Computed values

With r²SCAN with HSE06 band edges, we obtain for O on N's site in La5O2NS4 (C2/m) (remark: further charges may be stable) a donor ionization energy (+1/0) of 0.04 eV.
With r²SCAN with HSE06 band edges, we obtain for a native Sn interstitial (Sn_i) in cubic barium stannate (Pm-3m) (remark: further charges may be stable) a donor ionization energy (+1/0) of 0.01 eV.
With r²SCAN with HSE06 band edges, we obtain for substitutional Sb on the C site (SbC) in zinc-blende silicon carbide (remark: further charges may be stable) a donor ionization energy (+1/0) of 0.04 eV.
With r²SCAN with HSE06 band edges, we obtain for interstitial B in H-LaBO3 (P21/m) (remark: further charges may be stable) a (+3/+1) thermodynamic transition level below the conduction band edge of 3.07 eV.
With r²SCAN with HSE06 band edges, we obtain for substitutional F on the O site (FO) in RbLuO2 (R-3m) (remark: further charges may be stable) a donor ionization energy (+1/0) of 0.04 eV.
With r²SCAN with HSE06 band edges, we obtain for Al on Mg's site in Mg4TiN4 (P-1) (site 2i at 0.25 0.74 0.5) a donor ionization energy (+1/0) of 0.04 eV.
With r²SCAN with HSE06 band edges, we obtain for Al on Mg's site in Mg2ZnN2 (I4/mmm) (remark: further charges may be stable) a donor ionization energy (+1/0) of 0.04 eV.
With r²SCAN+rVV10 with HSE06 band edges, we obtain for Br on Se's site in monoclinic InSe (C2/m) a donor ionization energy (+1/0) of 0.02 eV.
With HSE06, we obtain for substitutional H on the O site (HO) in rutile tin dioxide (remark: further charges may be stable) a donor ionization energy (+1/0) of 0.03 eV. When SnO2 (P42/mnm) is measured, the defect level below the conduction band is 50 meV, or 0.05 eV (single crystal, for H, donor).
Calculations on substitutional La on the Zn site (LaZn) in B4 zinc oxide with r²SCAN with HSE06 band edges (remark: further charges may be stable) yield a donor ionization energy (+1/0) of 0.03 eV.
With r²SCAN with HSE06 band edges, we obtain for antisite Al on the N sublattice (AlN) in 4H-aluminum nitride (site 2a at 0 0 0.31) (remark: further charges may be stable) a (0/−1) thermodynamic transition level below the conduction band edge of 1.34 eV, a (−1/−2) thermodynamic transition level above the valence band edge of 4.81 eV and a (−1/−2) thermodynamic transition level below the conduction band edge of 0.49 eV.
Calculations on substitutional Cl on the O site (ClO) in anatase (titanium dioxide) with HSE06 yield a donor ionization energy (+1/0) of 0.00 eV.
Calculations on Zr on Ga's site in beta-Ga2O3 (C2/m) (site 4i at 0.34 0 0.19) with r²SCAN with HSE06 band edges (remark: further charges may be stable) yield a donor ionization energy (+1/0) of 0.03 eV.
With r²SCAN with HSE06 band edges, we obtain for a native B interstitial (B_i) in dicalcium hexaborate (P2_1/c) (remark: further charges may be stable) a (+3/+1) thermodynamic transition level below the conduction band edge of 4.62 eV, a (+1/−1) thermodynamic transition level below the conduction band edge of 2.82 eV, a (−1/−2) thermodynamic transition level below the conduction band edge of 1.63 eV and a (−2/−3) thermodynamic transition level below the conduction band edge of 0.06 eV.
With r²SCAN+rVV10 with HSE06 band edges, we obtain for an As interstitial (As_i) in 2H-tungsten disulfide (P6_3/mmc) a (+2/+1) thermodynamic transition level below the conduction band edge of 1.25 eV and a (+1/−1) thermodynamic transition level below the conduction band edge of 0.99 eV.
Calculations on substitutional Ba on the K site (BaK) in KTlO2 (R-3m) with r²SCAN with HSE06 band edges (remark: further charges may be stable) yield a donor ionization energy (+1/0) of 0.03 eV.